Computed values

When Cs$_{2}$MgCdBr$_{6}$ (cesium magnesium cadmium bromide) in Fm-3m is calculated with mBEEF, the volume is 33.6 Å³/atom.
When Ti$_{2}$CSi in Pmc2$_{1}$ is calculated with DFT-LDA, the density of states within about 0.2 eV of the Fermi level is 0.260 states/eV per atom.
We ran HISS on VCl$_{2}$ (vanadium chloride) in C2/m (+4.5% shear strain between [010] and [001]) and found that its calculated band gap is 5.44 eV.
Experiment gives MnO (Fm-3m) an ordered moment of 4.79 μB (for Mn). We ran AM05 on MnO in Cmc21 and found that its largest spin moment on one atom is 3.998 μB.
When NaBeN in Cmce is calculated with DFT (PBEsol), the mean electron effective mass is 0.32 m_e.
We ran TM on Mo3P in Pm-3n and found that its formation energy is -0.22 eV/atom.
When NbNi5 in Cmmm is calculated with r2SCAN+rVV10, the formation energy is -0.15 eV/atom.
When BaAu$_{2}$Sn$_{2}$ intermetallic in P2$_{1}$/m is calculated with r2SCAN meta-GGA (remark: doubtful), the density of states within about 0.2 eV of the Fermi level is 0.466 states/eV per atom.